hybrid DFT (HSE06) gives Li on Hg's site in Ag4HgGe2S7 (Cc) a (0/1-) CTL above the VBM of 0.09 eV and a (0/1-) CTL below the CBM of 1.53 eV.
hybrid DFT (HSE06) predicts that S migration by the interstitial mechanism in CaF2 (Fm-3m) (fluorite-type, charge +2) has a 3D migration barrier of 1.03 eV.
DFT (r2SCAN) gives LiGaSiO₄ (210) (Pna2₁) (terminated by O over GaO) a calculated surface gap of 3.27 eV.
r2SCAN+rVV10 gives CuIn₃As₂Se₂ (101) (P-4m2) (terminated by As over In and Se and, on the other side, terminated by In over As and Cu) a mean surface energy γ of 0.74 J m⁻² and a half the trace of the mean surface stress tensor (tensile positive) of 0.4 N/m.
hybrid DFT (HSE06) predicts that the (100) surface of Sn₃O₄ (tritin tetraoxide) (P2₁/c) (terminated by Sn over O, O, Sn and O, from the bulk band edges) has an ionization potential (IP) of 5.45 eV.
DFT (r2SCAN) predicts that the (11-20) surface of Ti2W5 (R-3m) (ending in Ti2W5 over Ti2W5) has a Ti surface-atom displacement along the outward normal, referenced to the slab center of 0.03 Å.
r2SCAN+rVV10 with HSE06 band edges gives the nitrogen vacancy in C₄H₆N₈S₂ (P2₁/c) (Wyckoff 4e, x = 0.07, y = 0.72, z = 0.49, equilibrated with the competing phases the compound would decompose into) (remark: further charges may be stable) a formation energy E_f of the defect with charge +1 for a Fermi level at the top of the valence band of 1.54 eV, a formation energy E_f of the defect with charge 0 for a Fermi level at the top of the valence band of 0.79 eV and a formation energy E_f of the defect with charge -1 for a Fermi level at the top of the valence band of 4.71 eV.
r2SCAN with HSE06 band edges gives a magnesium-on-lithium substitution in Li₅TaO₅ (C2/m) (Wyckoff 4i, at 0.29 0 0.15 in direct coordinates) (remark: further charges may be stable) a (1+/0) CTL above the VBM of 4.70 eV and a (1+/0) CTL below the CBM of 0.67 eV.